[PET-MAD-S 1.6 (machine-learned potential)] Sr3Cu2Sn4 (C2/m): volume = 28.6 Å³ per atom
[r2SCAN] Ir2Sn3 (C2/c), (100) surface, 9.9 Å thick: average DOS within approximately ±0.2 eV of the Fermi level = 0.432 states/eV per atom
[r2SCAN+rVV10] Ni4AgAl5 (P4/mmm), neutral Ag monovacancy (VAg), 40-atom simulation cell, with respect to the elemental phases: ΔE_f = 0.58 eV
[LDA] Sn2O3 (R-3): reciprocal of the direction-averaged inverse hole effective mass = 0.717 m_0